Calculated properties

r²SCAN ΔSCF predicts that an O atom (of a hydroxyl; neighbours Ga at 2.00 Å (which has 6 O), In at 2.18 Å (6 O), In at 2.51 Å (6 O); H at 0.993 Å; 0.99 Å from the defect) at interstitial H (charge +1; as a hydroxyl; nearest metals Ga at 2.4 Å, In at 2.6 Å, In at 2.6 Å, In at 2.9 Å and Ga at 3.2 Å) in amorphous In-Ga-Zn oxide (In:Ga:Zn = 4:1:1) (remark: a learned potential made the glass; without the cell's charged background, about 0.2 eV higher per unit of positive charge) has a core-level O 1s binding-energy shift (relative to its element's mean in the defect-free film) of 1.40 eV.